Computed values

the gas-phase dissociative electron attachment e⁻ + SeO2Cl → SeOCl + O⁻; CCSD(T)//ωB97X-D3(BJ) (remark: not checked against measurements); thermochemical onset at 0 K: 1.05 eV
gas-phase reaction SiH(NMe2)3 + NH3 → SiH(NH2)(NMe2)2 + HNMe2; CCSD(T)//PBE0-D3(BJ) (remark: not checked against measurements; the barrier from the reactants' complex may be much higher); single-step enthalpy barrier at 298 K from separated reactants: 109.7 kJ mol⁻¹
wurtzite ZnO (space group P63mc), Cu on Zn's site, charge 0, spin 1/2, about Cs symmetry, nucleus: Zn with 4 O at 1.97 to 1.98 Å, 3.22 Å from the atom with the most spin, mean of 2 alike; HSE (remark: its structure isn't quite that of the measured centre); ⁶⁷Zn quadrupolar coupling constant C_Q: 1.60 MHz; asymmetry parameter η: 0.12; net spin within the atom's Voronoi cell: 0.002 electrons; p contribution to the site's PAW-sphere spin magnetisation: 0.001 electrons; d-orbital spin population in the atom's PAW sphere: 0.001 electrons
amorphous InGaZnO₄ quenched at 270 K/ps, Zn atom (bonded to 4 O; 3.45 Å from the defect) at an O vacancy (charge 0; the missing O was bonded to 1 In, 1 Ga and 1 Zn; nearest metals Ga at 1.6 Å, In at 2.4 Å, Zn at 2.5 Å, Zn at 2.8 Å and In at 3.0 Å); HSE06 on r2SCAN geometries (remark: such values missed their lab check; a learned potential made the glass; it may ionize in a larger cell; the sign means little, as η is near 1); ⁶⁷Zn quadrupolar coupling constant C_Q: -27.0 MHz
decomposition of adsorbed SiI₃N(C(CH₃)(NCH₃))(CH₃) to adsorbed SiI₂N(C(CH₃)(NCH₃))(CH₃) and adsorbed I over the Ru/Si-terminated (110) surface of RuSi in the CsCl structure; RPBE//rev-vdW-DF2 (remark: a lower, chelated state may have been missed; the reactant is unbound in this method, so this means little); barrier height from the adsorbed reactant to the transition state: 0.12 eV
the gas-phase dissociative ionization e⁻ + Ru(CO)4(N2) → Ru(CO)4 + N2⁺ + 2 e⁻; PBE0-D3(BJ)//ωB97X-D3(BJ) (remark: not checked against measurements); thermochemical onset at 0 K: 16.10 eV
amorphous SiO2 with 4.1 OH per nm², reaction MoF6 → MoF5* + F* at a full inhibitor layer of acetylacetone (enol) (bound by Hacac → C5H7O2* + H*; 0.7 per nm²), 1.45 nm² cell, gas at 10 Pa; transition-state theory on optB88-vdW//r2SCAN+rVV10 (remark: not checked against measurements; from a constrained structure, not a true saddle; one patch of a glass that a learned potential made; the slab has a lower form; with estimated vibrations); log k (base 10, k in s⁻¹) for the surface reaction from the adsorbed state at 400 °C: 4.3
(110) MgF₂ surface, reaction Mg* + F* + SiI4(g) → MgI* + SiFI3(g) at a top Mg atom (originally bonded to 5 F), cell area 1.58 nm²; RPBE//r2SCAN+rVV10 (remark: not checked against measurements); reaction energy of the ligand uptake step: 0.35 eV
the gas-phase oxidative addition Rh(C2H4)2(acac) + H2 → RhH2(C2H4)2(acac), acac: acetylacetonate; r2SCAN-D4//ωB97X-D3(BJ) (remark: the same calculation in ωB97M-V missed its lab check on transition metals' reaction enthalpies); reaction enthalpy ΔH_r (298 K): 20.6 kJ mol⁻¹
gaseous OsMe2, name: dimethylosmium; ωB97M-V without VV10//ωB97X-D3(BJ); magnitude of the dipole moment: 0.11 D
In_Mo in Mo₃Si(110) (Si-terminated, site depth 1.5 Å), optimized geometry has In off its nominal site; rev-vdW-DF2 (remark: this method missed its lab check on pure metals); reaction energy of In-for-Mo substitution by InH₃ gas, with 3/2 H₂(g) and solid Mo as by-products: -0.77 eV; energy of the impurity at this site relative to the same kind of site 4.1 Å deep (negative means more stable here): -1.53 eV
the aqueous cleavage of the Si-N bond of Si(NH2)2F-NHSiH3 (a cluster model of silicon nitride) by F⁻, 4 further explicit waters, etchant at 1 mol/L, associative path; PBE0-D3(BJ)/SMD//B3LYP-D4 (remark: this method missed its lab check; in ωB97M-V/SMD it lies below a neighboring minimum, so is no barrier from that side); TS4 Gibbs energy ΔG referenced to the separate reactants at 25 °C (transfer of hydrogen): 38.5 kJ mol⁻¹
hexafluoroacetylacetone (enol) adsorbed on bare Ru(0001), molecularly adsorbed at 0.99 per nm²; r2SCAN+rVV10; shortest bond from adsorbate O to surface Ru: 2.05 Å; shortest bond from adsorbate C to surface Ru: 2.11 Å; maximum change in C–O bond length upon adsorption: 0.155 Å; largest-magnitude change in C-C bond length on adsorption (signed): 0.078 Å; maximum change in C–F bond length upon adsorption: 0.034 Å
hydroxylated α-Al2O3(1-102), with 4.1 terminal OH and 4.1 bridging OH per nm², reaction O-H* + HfCl4 → O-HfCl3* + HCl (first ligand exchange), surface supercell of 1.22 nm²; HSE06-D3(BJ)//r2SCAN+rVV10 (remark: not checked against measurements); binding energy before reaction (negative if bound): -3.28 eV; energy change on going from the separated reactants to the separated products: -2.17 eV; energy of reaction from isolated reactants to isolated products, at the best site identified: -2.31 eV; E_rxn with the gaseous product still adsorbed, relative to the separated reactants: -2.52 eV; desorption energy of the volatile product: 0.35 eV
ferroelectric LiTaO₃ (space group R3c, rhombohedral), Zn_Li defect; r²SCAN; zinc Bader net charge at a total defect charge of +1: 1.38 e
gas-phase dissociative electron attachment e⁻ + SiH3(nPr) → SiH3 + nPr⁻; ωB97M-V//ωB97X-D3(BJ) (remark: not checked against measurements); thermochemical onset at 0 K: 3.71 eV
nickel silicide NiSi (space group Pnma, orthorhombic), (201) slab, outer planes as cut: Si/Si/Ni/Si at depths of 0.0/0.3/0.6/0.8 Å, axes: 5.2 × 3.4 × 5.6 Å; RPBE//rev-vdW-DF2 (remark: not checked against measurements); vacuum work function: 4.66 eV; vs measured: NiSi (Pnma): work function = 4.82 eV
mono-Cl-terminated Si(100)-(2×1) (one Cl bonded to each dimer atom), etch step Cl2(g) → Cl (held as an anion, near the surface but with no covalent bond to it) + Cl (on the site's own Si and its neighbour Ge), with the surface's Si-Ge (the named bond) parted (the first reaction of Cl2 near the Si-Ge dimer bond of (*Ge)2(*GeCl)SiCl; Ge in place of three of the site's Si neighbours), cell area 1.18 nm²; HSE06-D3(BJ)//r2SCAN+rVV10 (remark: r2SCAN+rVV10 missed its lab check on barriers; another bond may react more easily); reaction barrier with respect to the adsorbed reactant: 0.75 eV; transition state energy with respect to the separated reactants: 0.54 eV; energy barrier for the back reaction: 0.47 eV; effective activation energy E_a,eff (largest uphill climb from any state to a later one): 0.75 eV
Si₃N₄(0001) (β phase, NH₂: 6.0 nm⁻², NH: 6.0 nm⁻²), C atom (in C6H18HfN3; bonded to 3 H and C; one of 2 alike) of the adsorbed product of the step N-Hf(NEtMe)3* + NH3 → N-Hf(NH2)(NEtMe)2* + HNEtMe (earlier: Hf(NEtMe)4 binds at N-H and loses NEtMe as HNEtMe), θ = 0.67 nm⁻²; PBEsol ΔSCF on r2SCAN+rVV10 geometries (remark: its lab check passed, but had no case like this; the product may have lower forms); E_B(C 1s) (adsorbate-free surface E_vac = 0, calibrated to one experimental line): 288.54 eV
F on O's site in amorphous In-Ga-Zn oxide (In:Ga:Zn = 2:3:1), at an O site originally bonded to Ga at 1.84 Å, Ga at 1.85 Å, In at 2.16 Å; r²SCAN (remark: a learned potential made the glass; not checked against measurements; one site in one model; the ion has left its site, so it's more like an interstitial near a neutral vacancy); (-1/+1) thermodynamic transition level below the conduction band edge: -0.73 eV
aqueous PO(OH)₂-OSi(OH)₃ + H₃PO₄ reaction (P–O cleavage, cluster model of phosphosilicate glass), extra explicit H2O: 3, etchant: 1 mol/L, pathway: direct, no adduct; ωB97M-V/SMD//B3LYP-D4 (remark: this method missed its lab check; the change with temperature is unreliable); Gibbs free energy barrier at 80 °C (largest rise from the reactants or any preceding minimum): 156.3 kJ mol⁻¹; log₁₀(k_TST/s⁻¹) per bond (80 °C, [etchant] = 1 M): -10.3; Gibbs free energy barrier at 160 °C (largest rise from the reactants or any preceding minimum): 173.1 kJ mol⁻¹; log₁₀(k_TST/s⁻¹) per bond (160 °C, [etchant] = 1 M): -7.9
the reaction SiHF2* → SiHF* + F* on Si-terminated MnP-type RhSi(011) (axes b < a < c); harmonic transition-state theory on optB88-vdW//rev-vdW-DF2 (remark: the same calculation in rev-vdW-DF2 missed its lab check on barriers); log10 of the forward rate constant in s⁻¹ at 200 °C: 10.3; log10 of the forward rate constant in s⁻¹ at 300 °C: 10.8; log10 of the forward rate constant in s⁻¹ at 400 °C: 11.1; log10 of the reverse rate coefficient in s⁻¹ per surface site at 300 °C, for unit coverages of the reacting species: 8.7
an isolated pair of neutral I and Au atoms, lowest electronic state found, relative to the separate atoms; scalar-relativistic MP2 (remark: not checked against measurements); energy relative to the separated atoms at R = 1.6 Å: 21.93 eV; energy relative to the separated atoms at R = 1.8 Å: 6.891 eV; energy relative to the separated atoms at R = 2 Å: 0.546 eV; energy relative to the separated atoms at R = 2.2 Å: -1.889 eV; energy relative to the separated atoms at R = 2.4 Å: -2.558 eV
amorphous Si2N2O with 1.7 NH2, 3.4 OH and 3.4 NH per nm², etch step (*NH)2(*O)Si(OH) + HF(g) → (*NH)(*O)SiF(OH) + *NH2 (HF breaking the Si-N back bond, with a neighbouring group of the surface as the proton's relay), at the Si that starts bonded to O at 1.62, O at 1.66, N at 1.70 and N at 1.73 Å, whose 1.70 Å bond breaks, 1.18 nm² cell; RPBE//r2SCAN+rVV10 (remark: not checked against measurements; one patch of a glass that a learned potential made; one site of one small amorphous model; the surface is metastable, as it has a lower form); binding energy of the reactant to the surface (negative if bound): -0.42 eV; reaction energy from separated reactants to product at the most favorable site found: -0.60 eV
*SiHI₂ → *SiI₂ + *H on t-WSi₂(112) (tetragonal phase, Si-terminated); harmonic transition-state theory on r2SCAN+rVV10//rev-vdW-DF2 (remark: the same calculation in rev-vdW-DF2 missed its lab check on barriers; no saddle, as the path falls straight to the products); log10 of the forward rate constant in s⁻¹ at 200 °C: 8.9; log10 of the forward rate constant in s⁻¹ at 300 °C: 9.4; log10 of the forward rate constant in s⁻¹ at 400 °C: 9.8
dissociative electron attachment to gas-phase BBr₃(CO) yielding BBr₂(CO)⁻ + Br; PBE0-D3(BJ)//ωB97X-D3(BJ) (remark: not checked against measurements); thermochemical onset at 0 K: 0.96 eV
Co(CO)₃(NO) adsorbed on (100)-oriented, Co/Si-terminated CoSi after prior adsorption of 6.8 Cl atoms per nm², A = 1.17 nm²; r2SCAN+rVV10//rev-vdW-DF2 (remark: the same calculation in rev-vdW-DF2 missed its lab check on clean surfaces; the surface itself rearranges; a bond is so stretched that an adsorbate may be little more than its pieces; the layer rearranges into a higher form than its reference, and a lower one may exist; the slab's lower magnetic state isn't used); binding energy to the surface (negative if bound): -2.03 eV
amorphous multicomponent oxide with In, Ga and Zn cations in a mole ratio of 10:1:1, In atom (neighbours O at 2.08, 2.09, 2.14, 2.26 and 2.28 Å; nearest metal In at 3.20 Å; 2.19 Å from the defect) at an O vacancy (charge +1; the missing O was bonded to 4 In; nearest metals In at 2.2 Å, In at 2.2 Å, In at 2.3 Å, In at 2.3 Å and In at 3.4 Å); HSE06 on r2SCAN geometries (remark: not checked against measurements; a learned potential made the glass; it may ionize in a larger cell; this method's Ga and In couplings were 30 to 70% too small in two measured radicals; the isotropic part lacks core polarization; this form is never the stable one in HSE06); isotropic hyperfine interaction with the indium-115 nucleus: 449 MHz; A_min(¹¹⁵In) (hyperfine principal value of smallest magnitude): 429 MHz; ¹¹⁵In hyperfine coupling tensor principal component (intermediate in magnitude): 430 MHz; principal value of A(¹¹⁵In) with the largest magnitude: 488 MHz
amorphous In-Ga-O with In:Ga = 3:1, O atom (bonded to 2 In and 1 Ga; 1.70 Å from the defect) at an O vacancy holding two H (charge +2; as one H on metal and a hydroxyl; the missing O was bonded to 1 In and 2 Ga; nearest metals Ga at 1.7 Å, Ga at 2.2 Å, In at 2.4 Å, In at 3.2 Å and Ga at 3.4 Å); LAK on r2SCAN geometries (remark: such values missed their lab check; a learned potential made the glass; includes a lasting rearrangement of the glass; the sign means little, as η is near 1); NQCC C_Q for ¹⁷O: 2.30 MHz
aqueous Si–N hydrolysis assisted by H₃PO₄ at the Si(OH)-NH corner site of a Si₄(NH)₆ cage cluster model of silicon nitride with the remaining corners capped by H, 3 extra explicit H2O, [etchant] = 1 M, second alternative to the lowest path found, associative; r2SCAN-D4/SMD//B3LYP-D4 (remark: this method missed its lab check; the vibrations don't confirm a saddle; ωB97M-V's Si-N barriers are far below those from measured etch rates); Gibbs free energy barrier at 25 °C (largest rise from the reactants or any preceding minimum): 59.4 kJ mol⁻¹
reaction NiCl₂(g) + SiH₄(g) → Ni(SiH₃)Cl(g) + HCl(g); transition-state theory with Eckart tunneling on ωB97M-V//ωB97X-D3(BJ) (remark: not checked against measurements); decadic logarithm of the reaction rate constant in cm³ per molecule per second at 100 °C in the high-pressure limit: -27.4; decadic logarithm of the reaction rate constant in cm³ per molecule per second at 200 °C in the high-pressure limit: -24.0; decadic logarithm of the reaction rate constant in cm³ per molecule per second at 300 °C in the high-pressure limit: -21.7; decadic logarithm of the reaction rate constant in cm³ per molecule per second at 400 °C in the high-pressure limit: -20.1
second intermediate in the aqueous cleavage of the Si-N bond of Si(NH2)3-N(CH3)SiH3 (a cluster model of SiCN) by water (helped by H3PO4), 3 further explicit waters, etchant at 1 mol/L, associative path; at this point: adduct; B3LYP-D4/C-PCM; Si–N distance to the leaving group: 1.737 Å; new Si–O bond length: 1.668 Å; angle between the newly formed bond and the leaving-group bond: 112 degrees